{"compound": "β-Si3N4(0001) with 6.0 OH and 6.0 NH per nm², carrying the product of O-H* + Ru(tmm)(CO)3 → O-Ru(CO)3(tmm·H)*", "system": "reaction Ru(CO)3(tmm·H)* + H2 → RuH(CO)3* + tmm·H2, surface cell area 1.50 nm², p = 10 Pa", "method": "transition-state theory on HSE06-D3(BJ)//r2SCAN+rVV10", "remark": "not checked against measurements; the slab has a lower form; with estimated vibrations", "log10 of the first-order rate constant for reaction of the adsorbed species, in s⁻¹, at 250 °C": -0.5}
{"compound": "amorphous SiO2 with 4.1 OH per nm²", "system": "reaction FC6H4NH2 → C6H5FN* + H* (by N-H scission, opening one of the surface's Si-O bonds), 1.45 nm² cell, gas at 10 Pa", "method": "transition-state theory on ωB97M-V//r2SCAN+rVV10", "remark": "r2SCAN+rVV10 missed its lab check on sticking probabilities; one patch of a glass that a learned potential made; the slab has a lower form; with estimated vibrations", "log10 of the first-order rate constant for reaction of the adsorbed species, in s⁻¹, at 250 °C": -4.0}
{"compound": "a-HfO2 (6.7 OH/nm²)", "system": "reaction O-H* + HfCl4 → O-HfCl3* + HCl at a full inhibitor layer of 2,2,6,6-tetramethyl-3,5-heptanedione (enol) (bound by Hthd + OH* → C11H19O2* + H2O; 1.7 per nm²), surface cell area 1.19 nm², p = 10 Pa", "method": "transition-state theory on optB88-vdW//r2SCAN+rVV10", "remark": "not checked against measurements; a surface atom is drawn up, over an unknown barrier; an unconfirmed saddle; one patch of a glass that a learned potential made; with estimated vibrations", "log10 of the first-order rate constant for reaction of the adsorbed species, in s⁻¹, at 250 °C": 3.1}
{"compound": "clean ruthenium (0001) surface", "system": "reaction [C5H14NSi]* + Ru(EtCp)(NC4H4) → EtCp* + [C5H14NSi]Ru(NC4H4)* (Ru(EtCp)(NC4H4) = (ethylcyclopentadienyl)(pyrrolyl)ruthenium) at a full inhibitor layer of (dimethylamino)trimethylsilane (bound by SiMe3(NMe2) → SiC5H14N* + ½ H2; 1.9 per nm²), surface cell area 1.57 nm², p = 10 Pa", "method": "transition-state theory on optB88-vdW//r2SCAN+rVV10", "remark": "not checked against measurements; from a constrained structure, not a true saddle; with estimated vibrations", "log10 of the first-order rate constant for reaction of the adsorbed species, in s⁻¹, at 250 °C": -31.7}
{"compound": "a-Al2O3 (7.2 OH/nm²)", "system": "reaction BCl3 → BCl2* + Cl*, surface cell area 1.11 nm², p = 10 Pa", "method": "transition-state theory on optB88-vdW//r2SCAN+rVV10", "remark": "r2SCAN+rVV10 missed its lab check on sticking probabilities; includes a surface proton's move; one patch of a glass that a learned potential made; other bonds change too; the slab has a lower form", "log10 of the first-order rate constant for reaction of the adsorbed species, in s⁻¹, at 250 °C": 8.8}
{"compound": "clean TiN(100) surface", "system": "reaction [C5H7O2]* + Ru(chd)(CO)3 → [C5H7O2]Ru(chd)(CO)2* + CO (Ru(chd)(CO)3 = tricarbonyl(1,3-cyclohexadiene)ruthenium) at a full inhibitor layer of acetylacetone (enol) (bound by Hacac → C5H7O2* + ½ H2; 3.4 per nm²), surface cell area 1.78 nm², p = 10 Pa", "method": "transition-state theory on rev-vdW-DF2//r2SCAN+rVV10", "remark": "not checked against measurements; a structure isn't fully relaxed; from a constrained structure, not a true saddle; its electronic state is in doubt; with estimated vibrations", "log10 of the first-order rate constant for reaction of the adsorbed species, in s⁻¹, at 250 °C": -43.9}